Relaxed structures from a DFT study of the aqueous cleavage of the Ge-Ge bond of Ge(GeH3)3-GeH3 (a cluster model of germanium) by HF2⁻ with NH4⁺; 3 further explicit waters, its parts already together

They can include metastable forms and fragments. Learned potentials proposed many of the starting structures.

The reactants' complex (2 F, 5 Ge, 23 H, 1 N and 3 O atoms, singlet), relaxed in B3LYP-D4 in a continuum of water:
34
pbc="F F F"
Ge 1.788 2.648 -0.458
Ge 0.995 1.318 1.426
Ge -1.316 0.627 1.058
Ge 1.078 2.68 3.449
Ge 2.477 -0.596 1.739
F -1.448 -0.82 -3.287
F -3.348 -1.699 -2.334
N 0.722 -1.255 -1.706
O -2.882 -2.925 0.031
O -1.245 1.864 -3.069
O -0.173 -2.88 0.399
H 1.708 1.835 -1.771
H 3.258 3.077 -0.259
H 0.933 3.921 -0.642
H -1.532 0.038 -0.346
H -1.733 -0.429 2.103
H -2.251 1.847 1.213
H 2.52 3.153 3.735
H 0.182 3.931 3.31
H 0.588 1.878 4.675
H 2.885 -1.231 0.392
H 1.789 -1.686 2.591
H 3.767 -0.161 2.469
H -2.469 -1.288 -2.778
H 1.478 -1.73 -2.209
H 1.067 -0.349 -1.371
H 0.422 -1.84 -0.887
H -0.092 -1.101 -2.345
H -3.076 -2.5 -0.836
H -3.227 -3.827 -0.047
H -0.374 2.007 -2.67
H -1.32 0.885 -3.148
H -1.158 -2.904 0.302
H -0.013 -2.488 1.271

The products' complex (2 F, 5 Ge, 23 H, 1 N and 3 O atoms, singlet), relaxed in B3LYP-D4 in a continuum of water:
34
pbc="F F F"
Ge 1.482 0.52 0.339
Ge 0.776 -0.676 -1.68
Ge 2.603 -1.676 -2.974
Ge -1.286 -1.989 -1.509
Ge 1.455 -3.452 1.23
F 0.243 0.719 -2.787
F -1.804 2.808 2.348
N -2.561 0.831 0.814
O 0.098 2.017 3.951
O -0.587 3.87 0.31
O -1.75 2.174 -1.542
H 0.344 0.564 1.371
H 2.698 -0.194 0.959
H 1.882 1.958 -0.049
H 3.003 -0.699 -4.097
H 2.156 -3.012 -3.597
H 3.817 -1.925 -2.061
H -1.098 -3.374 -2.155
H -2.413 -1.23 -2.237
H -1.672 -2.167 -0.028
H 0.765 -4.82 1.375
H 1.554 -3.099 -0.265
H 2.871 -3.517 1.826
H -2.039 -0.028 1.013
H -2.294 1.594 1.511
H -3.565 0.631 0.863
H -2.312 1.176 -0.141
H -1.281 2.828 -0.967
H 0.64 1.428 3.406
H -0.629 2.315 3.339
H -1.026 3.494 1.125
H 0.342 3.602 0.382
H -1.043 1.706 -2.029
H 0.633 -2.376 1.955
